Simulation summary

ordered ZnSe0.25S0.75 in P-43m, #215, bismuth at the sulfur position, an ordered alloy by HSE06 (remark: this charge state isn't settled) -> nearest-neighbour Bi–S distance, charge state +5 2.60 angstrom, distance of the Bi atom from the lattice site, charge +5 1.79 angstrom, nearest-neighbour Bi–Zn distance, charge state +2 2.77 angstrom, distance of the Bi atom from the lattice site, charge +2 0.36 angstrom, nearest-neighbour Bi–Zn distance, charge state +1 2.73 angstrom, distance of the Bi atom from the lattice site, charge +1 0.01 angstrom